Simulation summary

compound, space group, case, theory, remark, result
CdAlInS2Te2, No. 5, -, mBJ, doubtful, hole eff. mass (directional harmonic avg.) 0.533 m_0
Mn4Sb2AsP, P-3m1, -, r2SCAN, -, bulk modulus 81 GPa
CH2As4, No. 1, -, PET-OMat-S+D3(BJ) (machine-learned potential), doubtful: it relaxed to a cell whose proportions differ from the given one's by over 8%, ΔE_f 0.39 eV atom⁻¹
C14H8S6, No. 14, under 1 GPa pressure, PBEsol+D3(BJ), -, m_e* 2.12 m_0
RbLi2CrO4, No. 121, ferromagnetic (110) planes stacked antiferromagnetically, LDA+U, doubtful: it includes the strain energy of another functional's geometry, energy relative to the FM-initialized state -0.97 meV per Cr atom
CdZn6Se7, R3m, +1.5% biaxial strain in the (0001) plane, r2SCAN, -, m_e* 0.12 m_0
IrPtPdSi3, No. 99, under 20 GPa pressure, rSCAN, -, calculated band gap 0.00 eV
NaTi2O4, No. 62, -, LAK, -, electronic density of states near the Fermi level (within about 0.4 eV) 0.289 states/eV per atom; spin polarization P close to the Fermi level 82.27 %; largest on-site spin moment 0.473 μ_B